DFT results

V_F in fluorite calcium fluoride (charge +1) was studied in r2SCAN (remark: such values missed their lab check, which had only other elements), where its initial-state F 1s BE shift vs. the perfect crystal (avg. of 6 atoms, 2.5 Å from defect center) equals 0.69 eV, its initial-state Ca 2p BE shift vs. the perfect crystal (avg. of 4 atoms, 2.5 Å from defect center) equals 0.42 eV, its initial-state F 1s BE shift vs. the perfect crystal (avg. of 6 atoms, 3.9 Å from defect center) equals 0.51 eV and its initial-state F 1s BE shift vs. the perfect crystal (avg. of 2 atoms, 4.8 Å from defect center) equals 0.54 eV.